Computed values

Task: estimate the LDA result for cesium mercury indium iodide (CsHgInI$_{6}$) [P312] (remark: doubtful).
Answer: harmonic average of the effective mass of holes over crystal directions 2.114 m₀

Task: estimate the mTASK result for AlLaSSe [Pm].
Answer: harmonic average of the effective mass of holes over crystal directions 0.625 m₀

Task: estimate the r²SCAN result for ordered SnS$_{0.25}$Se$_{0.5}$Te$_{0.25}$ [R3m] (remark: doubtful: the gap is so narrow that the bands may be inverted).
Answer: harmonic average of the effective mass of holes over crystal directions 0.301 m₀

Q: What does r2SCAN+D3(BJ) give for La2HfZrN2O4 [C2]?
A: The harmonic average of the effective mass of holes over crystal directions is 1.239 m₀, the highest phonon frequency at q = 0 for the cell used in the calculation is 834.9 cm⁻¹ and the LaHfNO$_{2}$–LaZrNO$_{2}$ mixing energy (I212121 endmembers as reference) is 0.065 meV per atom.

Task: estimate the MS2 result for InAl3P3Sb [P3m1].
Answer: harmonic average of the effective mass of holes over crystal directions 0.305 m₀

Q: What does TASK give for CaSnN2 [I-42d]?
A: The harmonic average of the effective mass of holes over crystal directions is 1.120 m₀.

Q: What does MS1 give for OSSb$_{2}$Se [P1]?
A: The harmonic average of the effective mass of holes over crystal directions is 0.654 m₀.

Task: estimate the vdW-DF2 result for S$_{3}$Se$_{2}$Sn$_{4}$Sr [Imm2] (remark: doubtful).
Answer: harmonic average of the effective mass of holes over crystal directions 0.231 m₀

Task: estimate the rSCAN result for O$_{2}$Sc$_{2}$Se [P-3m1].
Answer: harmonic average of the effective mass of holes over crystal directions 0.502 m₀

Task: estimate the r²SCAN result for strontium aluminum selenide (SrAl$_{2}$Se$_{4}$) [I422] (remark: doubtful).
Answer: harmonic average of the effective mass of holes over crystal directions 1.215 m₀

Q: What does r2SCAN+D3(BJ)-ATM give for rubidium lanthanum bismuth selenide (Rb$_{2}$LaBiSe$_{4}$) [P2/m]?
A: The harmonic average of the effective mass of holes over crystal directions is 0.667 m₀.

Task: estimate the r2SCAN+D3(BJ) result for HfMo2O8 [P-3m1].
Answer: harmonic average of the effective mass of holes over crystal directions 3.171 m₀ and highest phonon frequency at q = 0 for the cell used in the calculation 1028 cm⁻¹

Task: estimate the PBEsol result for rubidium sodium thallium iodide (Rb$_{2}$NaTlI$_{4}$) [P2/m].
Answer: harmonic average of the effective mass of holes over crystal directions 1.114 m₀, Voigt–Reuss–Hill shear modulus 6.23 GPa, Hill Young's modulus E$_{H}$ 16.27 GPa, ν$_{H}$ 0.306 and longitudinal sound speed in the polycrystalline material 2.247 km s⁻¹

Task: estimate the PBEsol result for BCd$_{2}$Cl$_{2}$CsO$_{3}$ [R32].
Answer: harmonic average of the effective mass of holes over crystal directions 2.098 m₀, Voigt–Reuss–Hill shear modulus 8.07 GPa, Hill Young's modulus E$_{H}$ 21.80 GPa, elastic modulus C$_{11}$ 58.70 GPa, elastic modulus C$_{12}$ 26.16 GPa and elastic modulus C$_{13}$ 16.50 GPa

Q: What does TASK give for strontium aluminum carbide (SrAl$_{2}$C$_{2}$) [P-3m1]?
A: The harmonic average of the effective mass of holes over crystal directions is 0.468 m₀.

Q: What does PBEsol give for BeCu$_{2}$S$_{3}$SeSn [P1]?
A: The harmonic average of the effective mass of holes over crystal directions is 0.271 m₀, the Voigt–Reuss–Hill shear modulus is 34.58 GPa, the Hill Young's modulus E$_{H}$ is 90.80 GPa, the highest phonon frequency at q = 0 for the cell used in the calculation is 518.0 cm⁻¹, the BeCu$_{2}$SnSe$_{4}$–BeCu$_{2}$SnS$_{4}$ mixing energy (I-4 endmembers as reference) is 3.597 meV per atom and the ν$_{H}$ is 0.313.